Computed values

With PBEsol+DMFT, we obtain for tetragonal NbVFe (P4/mmm) (1 + 1 superlattice) a maximum PM-phase persistent d-shell moment of 0.625 μ_B, a largest instantaneous d-shell magnetic moment of 1.892 μ_B and an effective mass enhancement of 1.692.
With PBEsol+DMFT, we obtain for tetragonal Y$_{3}$Ru$_{2}$Cd (P4/mmm) a maximum PM-phase persistent d-shell moment of 0.064 μ_B, a largest instantaneous d-shell magnetic moment of 1.450 μ_B and an effective mass enhancement of 1.060.
Calculations on tetragonal FePtAuCu (I$\bar{4}$m2) with PBEsol+DMFT yield a maximum PM-phase persistent d-shell moment of 2.807 μ_B and a largest instantaneous d-shell magnetic moment of 2.932 μ_B.
With PBEsol+DMFT, we obtain for InCrFBr2 (P4/mmm) a maximum PM-phase persistent d-shell moment of 3.914 μ_B and a largest instantaneous d-shell magnetic moment of 3.951 μ_B.
Calculations on monoclinic MnFeCo$_{2}$Si$_{2}$ (P2$_{1}$/c) (2 + 2 superlattice) with PBEsol+DMFT yield a maximum PM-phase persistent d-shell moment of 2.767 μ_B and a largest instantaneous d-shell magnetic moment of 3.095 μ_B.
With PBEsol+DMFT, we obtain for tetragonal Hf$_{3}$Ru$_{2}$Ir (P4/mmm) a maximum PM-phase persistent d-shell moment of 0.090 μ_B, a largest instantaneous d-shell magnetic moment of 1.463 μ_B and an effective mass enhancement of 1.063.
Calculations on tetragonal Y$_{4}$Ru$_{2}$Zn$_{2}$BC (P4/mmm) (1 + 1 superlattice) with PBEsol+DMFT yield a maximum PM-phase persistent d-shell moment of 0.080 μ_B, a largest instantaneous d-shell magnetic moment of 1.513 μ_B and an effective mass enhancement of 1.040.
Calculations on tetragonal TaMnO$_{2}$F$_{4}$ (P4/mmm) (2 + 2 superlattice) with PBEsol+DMFT (remark: not the ground state) yield a maximum PM-phase persistent d-shell moment of 3.863 μ_B and a largest instantaneous d-shell magnetic moment of 3.941 μ_B.
Calculations on tetragonal ZrNb$_{2}$Cd (P4$_{2}$/mmc) with PBEsol+DMFT yield a maximum PM-phase persistent d-shell moment of 0.268 μ_B, a largest instantaneous d-shell magnetic moment of 1.793 μ_B and an effective mass enhancement of 1.171.
With PBEsol+DMFT, we obtain for Fe4InGa (P-3m1) (2 + 2 superlattice) a maximum PM-phase persistent d-shell moment of 1.991 μ_B and a largest instantaneous d-shell magnetic moment of 2.403 μ_B.
With PBEsol+DMFT, we obtain for trigonal HfNbS$_{2}$Te$_{2}$ (P3m1) a maximum PM-phase persistent d-shell moment of 0.306 μ_B, a largest instantaneous d-shell magnetic moment of 1.756 μ_B and an effective mass enhancement of 1.178.
With PBEsol+DMFT, we obtain for orthorhombic TiMn$_{2}$B (Cmcm) a maximum PM-phase persistent d-shell moment of 0.397 μ_B, a largest instantaneous d-shell magnetic moment of 1.960 μ_B and an effective mass enhancement of 1.431.
With PBEsol+DMFT, we obtain for tetragonal Co$_{4}$Ag$_{2}$AlSn (P4/mmm) (1 + 1 superlattice) a maximum PM-phase persistent d-shell moment of 0.529 μ_B, a largest instantaneous d-shell magnetic moment of 1.470 μ_B and an effective mass enhancement of 2.030.
Calculations on cubic HfFe$_{4}$Zn (F$\bar{4}$3m) with PBEsol+DMFT yield a maximum PM-phase persistent d-shell moment of 0.999 μ_B, a largest instantaneous d-shell magnetic moment of 1.986 μ_B and an effective mass enhancement of 2.436.
Calculations on tetragonal TiRu (P4/nmm) with PBEsol+DMFT yield a maximum PM-phase persistent d-shell moment of 0.087 μ_B, a largest instantaneous d-shell magnetic moment of 1.591 μ_B and an effective mass enhancement of 1.161.
With PBEsol+DMFT, we obtain for C15 ZrMn$_{2}$ (Fd$\bar{3}$m) a maximum PM-phase persistent d-shell moment of 0.867 μ_B, a largest instantaneous d-shell magnetic moment of 2.205 μ_B and an effective mass enhancement of 1.902.
With PBEsol+DMFT, we obtain for Ni a maximum PM-phase persistent d-shell moment of 0.311 μ_B, a largest instantaneous d-shell magnetic moment of 1.039 μ_B and an effective mass enhancement of 2.225.
Calculations on BaCo3Pb2 (P6/mmm) with PBEsol+DMFT yield a maximum PM-phase persistent d-shell moment of 0.524 μ_B, a largest instantaneous d-shell magnetic moment of 1.432 μ_B and an effective mass enhancement of 2.169.
With PBEsol+DMFT, we obtain for trigonal Cs$_{2}$MnCdBr$_{6}$ (P$\bar{3}$m1) (1 + 1 superlattice) a maximum PM-phase persistent d-shell moment of 4.871 μ_B and a largest instantaneous d-shell magnetic moment of 4.884 μ_B.
With PBEsol+DMFT, we obtain for L12 TiCo$_{3}$ a maximum PM-phase persistent d-shell moment of 0.372 μ_B, a largest instantaneous d-shell magnetic moment of 1.615 μ_B and an effective mass enhancement of 1.675.
With PBEsol+DMFT, we obtain for orthorhombic Fe$_{4}$CoIr$_{7}$ (Cmmm) (remark: not the ground state) a maximum PM-phase persistent d-shell moment of 1.194 μ_B, a largest instantaneous d-shell magnetic moment of 2.155 μ_B and an effective mass enhancement of 1.900.
With PBEsol+DMFT, we obtain for orthorhombic ordered TiSi$_{0.5}$Ge$_{0.5}$ (Pmc2$_{1}$) (1 + 1 superlattice) a maximum PM-phase persistent d-shell moment of 0.047 μ_B, a largest instantaneous d-shell magnetic moment of 1.643 μ_B and an effective mass enhancement of 1.149.
Calculations on K2RuI6 (Fm-3m) with PBEsol+DMFT yield a maximum PM-phase persistent d-shell moment of 1.746 μ_B and a largest instantaneous d-shell magnetic moment of 2.133 μ_B.
With PBEsol+DMFT, we obtain for tetragonal LiBa$_{2}$CuO$_{4}$ (P4/mmm) a maximum PM-phase persistent d-shell moment of 0.017 μ_B and a largest instantaneous d-shell magnetic moment of 0.799 μ_B.